Calculated properties

rhabdophane-type LaPO4; r2SCAN; net magnetization 0.00 Bohr magnetons per atom
rhombohedral BiFeO3; PBE+U; net magnetization 0.00 Bohr magnetons per atom; vs observed: BiFeO3 (perovskite): saturation moment per atom 0.01 μB (in a saturating field, 5 K, weak ferromagnetism of canted antiferromagnet, epitaxial film, SQUID magnetometry)